DFT results

[PBEsol+DMFT] Nb₂TaGe₂(100) (space group No. 127), 3.4 Å film: computed band gap = 0.00 eV
[DFT (LDA)] Zr₂AsN (space group No. 123): computed band gap = 0.00 eV